Formula & Symmetry & Case & Functional & Remark & Formation energy [eV per atom] \\
\hline
orthorhombic magnesium palladium arsenide MgPd₂As & Pnma & - & hybrid DFT (HSE06) & doubtful: it includes the strain energy of another functional's geometry & -0.74 \\
trigonal sodium copper sulfide NaCu₄S₄ & P3̄m1 & - & AM05 & doubtful: it includes the strain energy of another functional's geometry & -0.33 \\
triclinic intermetallic CoPt₄Cu₅ & P1̄ & - & MS-B86bl & doubtful: it includes the strain energy of another functional's geometry & -0.09 \\
monoclinic ordered Al₀.₅In₀.₅Se & Cm & - & DFT-LDA & doubtful: it includes the strain energy of another functional's geometry & -0.60 \\
rhombohedral magnesium lead sulfide MgPb₃S₄ & R3̄m & - & hybrid DFT (HSE06) & - & -0.77 \\
monoclinic intermetallic Hf₂CoNi₆ & C2/m & - & DFT (PBEsol) & - & -0.44 \\
Sr2La2O5 & Cmce & - & hybrid DFT (HSE06) & - & -3.11 \\
monoclinic divanadium pentoxide & C2/m & freestanding sheet, 1-layer & DFT (r2SCAN) & doubtful: it includes the strain energy of another functional's geometry & -2.42 \\